Simulation summary

Q: What does HSE06 give for Si dangling bond back-bonded to two Si and one O near the interface of the HfO₂/SiO₂/Si(001) stack (0.5 Å into the Si from interface 4, the lower (001) face of Si against SiO2, total charge 0, reaction: among the atoms of Si-H + HF, a step that breaks Si-H, O-H and Hf-F and forms Si-F, Hf-H and H-H) (remark: one path at one site in one model; the start differs between HSE06 and r2SCAN; not checked against measurements)?
A: The reaction energy (final less initial state) is 0.51 eV.

Task: estimate the HISS result for the point defect P_O in low quartz (silicon dioxide) (total magnetic moment 0 μB for q = +5 and 1 μB for q = +4) (remark: it has rearranged away from the named sites; an unsure charge correction; one vibration describes it poorly; such barriers missed their lab check, and real ones can be far lower).
Answer: Marcus capture barrier (electron capture at charge +5) 1.99 eV, classical capture barrier from the configuration-coordinate curves (hole capture at charge +4) 0.00 eV and Marcus capture barrier (hole capture at charge +4) 0.04 eV